Computed values

| crystal | symmetry | theory | result |
|---|---|---|---|
| Fe1 Nb2 Ni1 Sn2 | I-42d | DFT (r2SCAN) | refractive indices for light polarised (across c) 4.909; refractive indices for light polarised (along c) 4.955 |
| Cd2 Mg1 Te3 | Cc | DFT (r2SCAN) | refractive indices for light polarised (at θ = 84° from z and φ = 180° from x) 2.536; refractive indices for light polarised (along b) 2.536; refractive indices for light polarised (at θ = 6° from z and φ = 0° from x) 2.540 |